DFT results

crystal & space group & measured & theory & result \\
\hline
Cl2 O1 W1 & I4$_1$/amd & Cl2 O1 W1 (monoclinic): density 5.92 g/cm³ & r²SCAN & density 4.78 g/cm^3; energy above the convex hull of competing phases 128 meV atom⁻¹; cohesive energy per atom 4.70 eV/atom \\
Rb3GdO3 & P213 & - & r²SCAN & density 5.04 g/cm^3; energy above the convex hull of competing phases 170 meV atom⁻¹; cohesive energy per atom 4.03 eV/atom \\
CsCl-type CsI & Pm-3m & density 4.5 g/cm³ (undoped), cohesive energy 534 kJ/mol, or 2.77 eV per atom (heats of formation) & r2SCAN+rVV10 & density 4.62 g/cm^3; energy above the convex hull of competing phases -305 meV atom⁻¹; cohesive energy per atom 2.92 eV/atom \\
TlNiCl3 & Pm-3m & - & r2SCAN+rVV10 & density 5.62 g/cm^3; energy above the convex hull of competing phases 33 meV atom⁻¹; cohesive energy per atom 3.38 eV/atom \\
Li2CN2 & I4/mmm & density 1.51 g/cm³ (tetragonal) & r²SCAN & density 1.54 g/cm^3; energy above the convex hull of competing phases -366 meV atom⁻¹; cohesive energy per atom 4.83 eV/atom \\
Cr2 Mn3 Se6 & C2/m & - & r²SCAN & density 5.52 g/cm^3; cohesive energy per atom 3.74 eV/atom \\
BaAuSeF & Cmme & - & r2SCAN+rVV10 & density 7.77 g/cm^3; energy above the convex hull of competing phases -42 meV atom⁻¹; cohesive energy per atom 4.66 eV/atom \\
NaNdFeWO6 & P21 & - & r2SCAN+U & density 6.89 g/cm^3; energy above the convex hull of competing phases -15 meV atom⁻¹ \\
F3 Fe1 Na1 & R$\bar{3}$ & - & r²SCAN & density 3.55 g/cm^3; energy above the convex hull of competing phases 50 meV atom⁻¹; cohesive energy per atom 4.27 eV/atom \\
LaInGa & P63/mmc & - & r²SCAN & density 6.67 g/cm^3; energy above the convex hull of competing phases 43 meV atom⁻¹; cohesive energy per atom 3.76 eV/atom; density of states at the Fermi level 0.45 per eV per atom \\
Co2 Ge2 La1 & I4/mmm & - & r²SCAN & density 7.70 g/cm^3; energy above the convex hull of competing phases -19 meV atom⁻¹; cohesive energy per atom 4.77 eV/atom; density of states at the Fermi level 0.64 per eV per atom \\
Cl6 Fe1 Tl1 & R$\bar{3}$ & - & r2SCAN+U & density 4.09 g/cm^3 \\
Be4 Ti1 Zn1 & Cmmm & - & r²SCAN & density 3.98 g/cm^3; energy above the convex hull of competing phases 68 meV atom⁻¹; cohesive energy per atom 3.72 eV/atom; density of states at the Fermi level 0.33 per eV per atom \\
Fe1 Ge6 Y2 & Amm2 & - & r²SCAN & density 6.30 g/cm^3; energy above the convex hull of competing phases 83 meV atom⁻¹; cohesive energy per atom 4.41 eV/atom; density of states at the Fermi level 0.35 per eV per atom \\
Fe2 K5 P4 & I222 & - & r²SCAN & density 2.29 g/cm^3; energy above the convex hull of competing phases 56 meV atom⁻¹; cohesive energy per atom 2.88 eV/atom; density of states at the Fermi level 0.33 per eV per atom \\
TlMnF4 & C2/c & - & r2SCAN+U+rVV10 & density 6.31 g/cm^3; energy above the convex hull of competing phases -30 meV atom⁻¹ \\
KVCl3 & P63/mmc & - & PBE+U & density 2.45 g/cm^3 \\
B4 O11 Sc2 Sr2 & P$\bar{1}$ & - & r²SCAN & density 3.65 g/cm^3; energy above the convex hull of competing phases 0 meV atom⁻¹; cohesive energy per atom 6.73 eV/atom \\
B1 S1 Ta1 & P$\bar{3}$m1 & - & r2SCAN+rVV10 & density 8.83 g/cm^3; cohesive energy per atom 6.95 eV/atom; density of states at the Fermi level 0.15 per eV per atom \\
B2 ScAl & Pm-3m & - & r²SCAN & density 3.12 g/cm^3; energy above the convex hull of competing phases 7 meV atom⁻¹; cohesive energy per atom 4.28 eV/atom; density of states at the Fermi level 0.36 per eV per atom \\
As2 Ba1 K1 Pt2 & P$\bar{6}$m2 & - & r²SCAN & density 7.60 g/cm^3; cohesive energy per atom 4.14 eV/atom; density of states at the Fermi level 0.94 per eV per atom \\
MnO & I-43d & MnO (Fm-3m): density 5.4 g/cm³ (298 K) & r2SCAN+U & density 4.66 g/cm^3 \\
Mn4 N1 Na4 P3 & P4mm & - & r²SCAN & density 3.28 g/cm^3; energy above the convex hull of competing phases 49 meV atom⁻¹; cohesive energy per atom 3.28 eV/atom \\
Al1 Mo1 O4 & C2/m & - & r²SCAN & density 5.26 g/cm^3; energy above the convex hull of competing phases 0 meV atom⁻¹; cohesive energy per atom 6.04 eV/atom \\
Bi1 Ca6 O8 & Fm$\bar{3}$m & - & r²SCAN & density 4.29 g/cm^3; energy above the convex hull of competing phases 49 meV atom⁻¹; cohesive energy per atom 5.27 eV/atom; density of states at the Fermi level 0.21 per eV per atom \\
H9 K1 Tc1 Tl1 & R3 & - & r²SCAN & density 3.37 g/cm^3; cohesive energy per atom 2.60 eV/atom \\
K1 Pt4 Si3 & P4/mmm & - & r²SCAN & density 11.04 g/cm^3; cohesive energy per atom 5.33 eV/atom; density of states at the Fermi level 0.49 per eV per atom \\
Cu2 Sc2 Si3 Ti1 & Cmcm & - & GGA-PBE & density 4.65 g/cm^3; cohesive energy per atom 4.91 eV/atom; density of states at the Fermi level 0.78 per eV per atom \\
La1 Mn3 O12 Ti4 & Im$\bar{3}$ & - & r²SCAN & density 5.27 g/cm^3; energy above the convex hull of competing phases 30 meV atom⁻¹; cohesive energy per atom 6.31 eV/atom \\
NaBeAsO4 & R-3m & - & r2SCAN+rVV10 & density 3.23 g/cm^3; cohesive energy per atom 4.84 eV/atom \\
Co1 Zn1 & Pm$\bar{3}$m & - & GGA-PBE & density 8.65 g/cm^3; energy above the convex hull of competing phases 98 meV atom⁻¹; cohesive energy per atom 3.02 eV/atom; density of states at the Fermi level 1.75 per eV per atom \\
Na2Mn3Cl8 & R-3m & - & r²SCAN & density 2.63 g/cm^3; cohesive energy per atom 3.48 eV/atom \\